Task: estimate the r2SCAN+rVV10 + spin-orbit coupling result for As on W's site in free-standing monolayer 2H-WS2 (remark: such values missed their lab check).
Answer: ε(+1/0) − E_v -0.12 eV, donor ionization energy (+1/0) 1.83 eV, (+1/0) charge transition level relative to the vacuum level -5.84 eV, acceptor ionization energy (0/−1) 0.86 eV, E_c − ε(0/−1) 0.85 eV and (0/-1) charge transition level relative to the vacuum level -4.86 eV